α-cristobalite SiO2(101) surface with 4.9 single silanols/nm², etch step (*O)3Si(CF3) + HCl(g) → (*O)3SiCl + CHF3(g) (HCl replacing CF3), 1.63 nm² supercell by transition-state theory on HSE06-D3(BJ)//r2SCAN+rVV10 with a ωB97M-V cluster correction (remark: r2SCAN+rVV10 missed its lab check on barriers) -> log10 of the reaction rate per free site in s⁻¹ from the gas phase at 1 Torr and 25 °C -40.2, log10 of the reaction rate per free site in s⁻¹ from the gas phase at 1 Torr and 250 °C -21.6, log10 of the reaction rate per free site in s⁻¹ from the gas phase at 1 Torr and 600 °C -11.7, log base 10 of the per-second reaction rate constant of the adsorbed species at 25 °C -34.8, log base 10 of the per-second reaction rate constant of the adsorbed species at 250 °C -14.5, log base 10 of the per-second reaction rate constant of the adsorbed species at 600 °C -3.8
stepped H-covered Si(001)-(2×1) with SB steps of the nonrebonded type, reaction Si3H8(g) + H* → Si2H5* + SiH4(g) (exchange with a surface group; the molecule's Si atom gives one of its own H atoms to the leaving group, and takes the surface's) at a surface Si atom at a step's edge, surface cell area 4.73 nm² by transition-state theory on RPBE//r2SCAN+rVV10 (remark: not checked against measurements) -> log10 of the reaction rate per free site in s⁻¹ from the gas at 1 Torr and 400 °C -14.0, log10 of the reaction rate per free site in s⁻¹ from the gas at 1 Torr and 600 °C -10.4, log10 of the reaction rate per free site in s⁻¹ from the gas at 1 Torr and 800 °C -8.1, log10 of the reaction rate per free site in s⁻¹ from the gas at 1 Torr and 1000 °C -6.5
2×1-reconstructed Si0.5Ge0.5(100) surface, one H per dimer atom, etch step (*Si)2GeF2 + HF(g) → (*Si)GeF3 + *SiH (HF breaking the Ge-Si back bond; once the site has reacted with 1 HF), site with one Ge atom initially bonded to two F (1.74, 1.76 Å) and two Si (2.39, 2.39 Å), 1.22 nm² surface cell by transition-state theory on HSE06-D3(BJ)//r2SCAN+rVV10 (remark: r2SCAN+rVV10 missed its lab check on barriers; one random arrangement of the alloy) -> log10 of the reaction rate per free site (s⁻¹) from the gas at 1 Torr and 25 °C -24.3, log10 of the reaction rate per free site (s⁻¹) from the gas at 1 Torr and 250 °C -12.6, log10 of the reaction rate per free site (s⁻¹) from the gas at 1 Torr and 600 °C -6.2, log10 of the kinetic constant in s⁻¹ for the adsorbed molecule passing over the barrier at 25 °C -20.4, log10 of the kinetic constant in s⁻¹ for the adsorbed molecule passing over the barrier at 250 °C -6.2, log10 of the kinetic constant in s⁻¹ for the adsorbed molecule passing over the barrier at 600 °C 1.3